Q: What does r2SCAN+U give for Cu2NiTeO6 (I212121)?
A: The average partial charge on copper by Bader partitioning is 1.27 e, the average partial charge on nickel by Bader partitioning is 1.37 e, the average partial charge on tellurium by Bader partitioning is 3.39 e and the average partial charge on oxygen by Bader partitioning is -1.22 e.

Task: estimate the r2SCAN+rVV10 result for orthorhombic Bi2 Ir1 (#58).
Answer: nearest-neighbour Ir–Bi distance 2.72 Å

Q: What does DFT-r2SCAN give for tetragonal B2 Fe5 Ge1 (#140)?
A: The shear modulus is 114 GPa, the E-modulus is 287 GPa, the Poisson's ratio is 0.26, the density ρ is 7.55 g/cm^3, the hydrostatic bulk modulus is 194 GPa and the universal anisotropy is 0.32.

Q: What does r2SCAN+rVV10 give for tetragonal Bi2 La4 N1 (#139)?
A: The worst-axis resistivity scaling figure of merit ρ0 × λ is 39.9 ×10⁻¹⁶ Ω m² and the transport spin polarization is 28 %.

Q: What does DFT-r2SCAN give for tetragonal Fe13 Sn5 Th4 (#127)?
A: The magnetic moment per atom is 1.52 μ_B/atom.

Q: What does DFT-r2SCAN give for monoclinic Ba2 Cr1 O5 (#12)?
A: The volume per atom is 18.1 Å³ per atom.

Q: What does r2SCAN+rVV10 give for CuMnTe2 (P-4m2)?
A: The reflectance at 450 nm is 26 %, the reflectance at 550 nm is 23 %, the reflectance at 633 nm is 14 % and the reflectance at 650 nm is 12 %.

Task: estimate the DFT-r2SCAN result for monoclinic O5 Si1 Sr1 Ti1 (#15).
Answer: shear modulus 60.6 GPa, E-modulus 159 GPa, Poisson's ratio 0.31, density ρ 4.15 g/cm^3, hydrostatic bulk modulus 137 GPa and universal anisotropy 3.7

Task: estimate the DFT-r2SCAN result for cubic Ca1 In4 La1 (#216).
Answer: interband ε2 at 3 eV 15 and interband ε2 at 5 eV 4.4

Q: What does DFT-r2SCAN give for orthorhombic Fe1 Ir4 Rh1 (#47)?
A: The Re(ε) at 633 nm is -23 and the absorptive part ε2 of the complex permittivity for 633 nm light is 42.

Q: What does r2SCAN+U give for monoclinic Mn1 O6 Sr2 Ta1 (#14)?
A: The C44 is 87.5 GPa, the C55 is 88.7 GPa, the C66 is 76.6 GPa, the C15 is -16.4 GPa, the C25 is -1.2 GPa and the C35 is 3.4 GPa.

Q: What does DFT-r2SCAN give for orthorhombic Cu1 Ga2 La1 Pt2 (#65)?
A: The magnitude of e²qQ/h at the Cu site is 6.39 MHz, the maximum copper nuclear quadrupole resonance (NQR) frequency is 3.60 MHz, the principal EFG component Vzz at the Ga site is -6.59 ×10²¹ V/m², the Ga-site field-gradient asymmetry parameter is 0.07, the magnitude of e²qQ/h at the Ga site is 27.2 MHz and the maximum gallium nuclear quadrupole resonance (NQR) frequency is 13.6 MHz.

Task: estimate the DFT-r2SCAN result for hexagonal Ga5 Ni1 Y3 (#189).
Answer: principal EFG component Vzz at the Y site -4.92 ×10²¹ V/m², Y-site field-gradient asymmetry parameter 0.03, principal EFG component Vzz at the Ni site 3.11 ×10²¹ V/m², Ni-site field-gradient asymmetry parameter 0.00, magnitude of e²qQ/h at the Ni site 12.2 MHz and maximum nickel nuclear quadrupole resonance (NQR) frequency 6.08 MHz

Q: What does r2SCAN+rVV10 give for C8H14O10S2 (P21)?
A: The volume per atom is 9.1 Å³ per atom.

Task: estimate the DFT-HSE06 result for monoclinic F8 In1 Na2 Zn1 (#10).
Answer: maximum absolute site-projected moment within Zn spheres 0.31 Bohr magnetons and maximum absolute site-projected moment within F spheres 0.22 Bohr magnetons

Q: What does DFT-r2SCAN give for rhombohedral Hf1 Sc1 (#166)?
A: The absolute value of the spin moment μS at the Sc site (SOC included) is 0.40 Bohr magnetons.